formula  space group  method  remark  ΔH_mix relative to K₂AlF₅ (P4/mmm) and Ag₂AlF₅ (P4/mmm) [meV per atom]
KAgAlF5  Pmmm  PBEsol  doubtful: the cell and its end members may not have kept one structure  -0.406